{"compound": "Ni2TeS2", "space_group": "P-3, No. 147", "method": "r²SCAN+rVV10", "largest atomic magnetic moment [μB]": 0.45, "μ_0M [T]": 0.02, "absolute DOS spin polarization at E_F [%]": 31}
{"compound": "W2CrCu3", "space_group": "P4mm, No. 99", "method": "r2SCAN meta-GGA", "largest atomic magnetic moment [μB]": 3.04, "μ_0M [T]": 0.02, "absolute DOS spin polarization at E_F [%]": 1}
{"compound": "BiNi2TiO6", "space_group": "C2/m, No. 12", "method": "r²SCAN+U+rVV10", "largest atomic magnetic moment [μB]": 1.15, "μ_0M [T]": 0.05, "absolute DOS spin polarization at E_F [%]": 9, "energy advantage of parallel spin alignment over the best alternative arrangement [meV per magnetic atom]": 43}
{"compound": "Cu5NiAl6Se10S2", "space_group": "Pmm2", "method": "r2SCAN meta-GGA", "remark": "the magnetic order is undecided", "largest atomic magnetic moment [μB]": 0.91, "μ_0M [T]": 0.02, "absolute DOS spin polarization at E_F [%]": 100, "energy advantage of parallel spin alignment over the best alternative arrangement [meV per magnetic atom]": 0.0}
{"compound": "VP2O6", "space_group": "C2/c", "method": "r²SCAN+U", "largest atomic magnetic moment [μB]": 2.25, "μ_0M [T]": 0.00, "energy advantage of parallel spin alignment over the best alternative arrangement [meV per magnetic atom]": -28}
{"compound": "Pb2FeRuO6", "space_group": "C2/m, No. 12", "method": "r2SCAN meta-GGA", "largest atomic magnetic moment [μB]": 3.77, "μ_0M [T]": 0.00}
{"compound": "CrFe3As3", "space_group": "Cm, No. 8", "method": "r²SCAN+rVV10", "largest atomic magnetic moment [μB]": 2.95, "μ_0M [T]": 1.23, "absolute DOS spin polarization at E_F [%]": 11, "energy advantage of parallel spin alignment over the best alternative arrangement [meV per magnetic atom]": 13}
{"compound": "Ga2ReN3", "space_group": "Cmc21, No. 36", "method": "r2SCAN meta-GGA", "largest atomic magnetic moment [μB]": 0.56, "μ_0M [T]": 0.00, "energy advantage of parallel spin alignment over the best alternative arrangement [meV per magnetic atom]": -54}